* In2ScKBr6 [R3, No. 146], R3 order with 70% unlike pairs: PBEsol formation enthalpy -1.4 eV/atom
* Cu2Ni3Co [P3m1, No. 156]: mBEEF (remark: doubtful: it includes the strain energy of another functional's geometry) formation enthalpy 0.0 eV/atom
* WCo2Si2 [I4/mmm, No. 139]: HSE06 formation enthalpy 0.0 eV/atom
* La3Cu4Si4 [I-43m]: PBEsol formation enthalpy -0.4 eV/atom